Computed values

crystal  symmetry  theory  wavenumber ν̃ of the most intense IR line [cm-1]  integrated molar absorption coefficient of the strongest IR band [km/mol]  total intensity of the IR-active modes [km/mol]  highest polar LO phonon frequency [cm-1]
NiTi(PO4)2  R3  r2SCAN+U and HSE06  901  1945  14602  1304